Simulation summary

We ran PBEsol (partly with r2SCAN force constants) + T-matrix and Boltzmann transport on a substitutional Re impurity at the C site (Re_C) in 3C-silicon carbide (F4̄3m) (charge state +1, 2 unpaired electrons, off-center Re, free-carrier scattering neglected, defect concentration 1 × 10²⁰ cm⁻³) (remark: the same calculation in r2SCAN missed its lab check on dopants that give free carriers; the defect's scattering is probably a little low; leaves out scattering by the defect's spin or reorientation; from a small supercell, whose images affect the defect strongly) and found that its average inverse phonon lifetime due to defects at 2 THz is 6.4 ns⁻¹, its average inverse phonon lifetime due to defects at 3 THz is 240 ns⁻¹, its average inverse phonon lifetime due to defects at 4 THz is 500 ns⁻¹, its average inverse phonon lifetime due to defects at 6 THz is 95 ns⁻¹, its average inverse phonon lifetime due to defects at 8 THz is 180 ns⁻¹ and its average inverse phonon lifetime due to defects at 12 THz is 170 ns⁻¹.